When Fe2MgO6Pd in R3 is calculated with r²SCAN, the ΔHf is -1.56 eV per atom.
When CdN2W in P6_3/mmc is calculated with Boltzmann equation in r²SCAN (remark: without scattering by electrons; metallic, and in good metals electrons carry most of the heat; the lattice part leaves out scattering by electrons, so may be too high), the κL,max/κL,min at 300 K (r2SCAN, BTE) is 7.50, the lowest directional κL at 300 K (r2SCAN, phonon BTE) is 3.15 W/(m K), the orientation-averaged phonon thermal conductivity at 300 K from r²SCAN Boltzmann transport calculations is 16.78 W/(m K) and the average lattice thermal conductivity at 300 K for a grain size of 50 nm (r2SCAN) is 10.9 W/(m K).